First-principles data

free pair of neutral strontium and xenon atoms, lowest-energy electronic state found by scalar-relativistic r2SCAN => energy difference ΔE between the second-lowest and lowest electronic configurations found at a separation of 1.2 Å 0.50 eV, energy difference ΔE between the second-lowest and lowest electronic configurations found at a separation of 1.3 Å 0.27 eV, energy difference ΔE between the second-lowest and lowest electronic configurations found at a separation of 1.4 Å 0.21 eV, energy difference ΔE between the second-lowest and lowest electronic configurations found at a separation of 1.5 Å 0.38 eV, energy difference ΔE between the second-lowest and lowest electronic configurations found at a separation of 1.6 Å 0.11 eV, energy difference ΔE between the second-lowest and lowest electronic configurations found at a separation of 1.8 Å 0.73 eV
free pair of neutral barium and iridium atoms, lowest-energy electronic state found by scalar-relativistic r2SCAN => energy difference ΔE between the second-lowest and lowest electronic configurations found at a separation of 0.4 Å 0.03 eV, energy difference ΔE between the second-lowest and lowest electronic configurations found at a separation of 0.45 Å 0.51 eV, energy difference ΔE between the second-lowest and lowest electronic configurations found at a separation of 0.5 Å 0.70 eV, energy difference ΔE between the second-lowest and lowest electronic configurations found at a separation of 0.6 Å 0.63 eV, energy difference ΔE between the second-lowest and lowest electronic configurations found at a separation of 0.7 Å 0.83 eV, energy difference ΔE between the second-lowest and lowest electronic configurations found at a separation of 0.8 Å 0.24 eV